Q: What does r2SCAN+D3(BJ) give for Hf3Te2 (I4/mmm, No. 139) (+1.5% biaxial strain parallel to (001))?
A: The strain normal to the (001) plane is -0.827 %.